Computed values

CaCu2 (Imma) / DFT-r2SCAN / E_form -0.09 eV/atom